Formula	Space group	System	Functional	Theoretical largest gap near EF [eV]	Theoretical energy gap between occupied and unoccupied states [eV]
W2SSeTe2	P3m1	neutral vacant Te site (Va_Te) (site 2 of 2), 24-atom cell	r2SCAN+rVV10	0.292	0.292